Computed values

Crystal; System; Functional; Remark; Result
low-cristobalite SiO2 (101) facet terminated by single silanols at 4.9/nm²; "C atom (in C16H42N4Zr; bonded to 3 H and C; one of 8 alike) of reacted Zr(NEt2)4 (turned into C16H42N4Zr (with H2 from the slab, on O)), coverage 0.61 per nm²"; PBEsol ΔSCF on r²SCAN+rVV10 geometries; "not checked against measurements; other products may be lower"; core-level C 1s binding-energy shift (relative to C bonded to 3 H and C in gaseous Zr(NEt2)4) 0.69 eV
adsorbate-free Ru(0001); "C atom (bonded to 3 H and Al, and to Ru of the surface; C-Al 2.11 Å, C-surface Ru 2.34 Å) of intact adsorbed AlMe3, coverage 0.99 per nm²"; PBEsol ΔSCF on r²SCAN+rVV10 geometries; "not checked against measurements; at best metastable, as a reacted form is lower"; chemical shift of the carbon 1s binding energy relative to carbon bound to 3 H and Al in vapour-phase trimethylaluminium, after adding the work function that the surface has before adsorption -0.34 eV